## In2AlAsSb2 (I-4m2, no. 119), (100) surface plane, 6.6 Å film
HSE06 results
E_vac − E_CBM: 4.45 eV

## HfSn3S3Se5 (P3m1, no. 156)
PBE0 results
calculated largest gap near EF: 1.835 eV
calculated highest occupied to lowest unoccupied eigenvalue gap: 1.835 eV

## Pd2B (Pnnm, no. 58), Pd-site Ni (NiPd), 6.25% Ni
r2SCAN results
mean density of states in a window of roughly ±0.4 eV centred on EF: 0.261 states/eV per atom

## NbRu2RhAl2 (P4mm, no. 99)
AM05 results
mean density of states in a window of roughly ±0.4 eV centred on EF: 0.509 states/eV per atom

## Ti2AgAl3 (P3m1, no. 156), neutral Al-on-Ag antisite defect (AlAg), 24-atom cell
HSE06 results
mean density of states in a window of roughly ±0.4 eV centred on EF: 0.457 states/eV per atom

## Al2S2Se (C2/m, no. 12), 2D sheet, 2 layers
r2SCAN+D3(BJ) results
cleavage energy Ecl: 0.28 J m⁻²

## alpha-Y2NCl3, neutral N-site vacancy (VN), 24-atom cell, from the pure elements
LDA results
remark: doubtful: it includes the strain energy of another functional's geometry
E_form: 5.39 eV

## ordered AgCd2In0.5Ga0.5Se4 (Amm2, no. 38)
PBEsol results
formation energy referenced to the I-42m phases of AgCd2GaSe4 and AgCd2InSe4: 2.791 meV per atom

## Hf2Ni2AlSb (I-42d, no. 122)
r2SCAN results
cell volume per atom: 17.9 Å³ per atom

## Ca3Ag3As2P (P-62m)
PBEsol results
formation energy per atom: -0.81 eV per atom

## cubic barium stannate (Pm-3m, no. 221)
HSE06 results
power reflection coefficient at 589 nm: 11.49 %
real part of the complex refractive index at 589 nm: 2.026
optical constant k at λ = 589 nm: 0.000
real part of the complex refractive index at 193 nm: 2.296
optical constant k at λ = 193 nm: 0.181
measured: refractive index = 1.94 (single crystal, at 1000 nm, melt-grown)

## Ta2NbP, (010)-oriented film, about 14 Å thick (on the ordered crystal's own axes), with Zr for the outermost Nb
r2SCAN results
mean density of states in a window of roughly ±0.2 eV centred on EF: 0.621 states/eV per atom